{"formula": "4H-SiC", "sg": "P63mc", "case": "Ru on Si's site, on the hexagonal site of Si, net spin 0 μB at charge 0 and 1 μB at charge -1", "xc": "HSE06 hybrid DFT", "remark": "such barriers missed their lab check, and real ones can be far lower", "electron capture barrier Eb (classical, CCD, initial charge state q = 0) [eV]": 0.02, "activation barrier for capture of an electron at charge 0, Marcus model [eV]": 0.02}
{"formula": "monoclinic hafnium(IV) oxide", "sg": "P21/c", "case": "Mg–vacancy complex (MgHf–VO), on the O site with 4 Hf neighbours at a mean 2.20 Å, net spin 1 μB at charge -1 and 0 μB at charge -2, in a metastable form at charge -1", "xc": "HSE06 hybrid DFT", "remark": "such barriers missed their lab check, and real ones can be far lower", "electron capture barrier Eb (classical, CCD, initial charge state q = -1) [eV]": 0.04, "activation barrier for capture of an electron at charge -1, Marcus model [eV]": 0.04}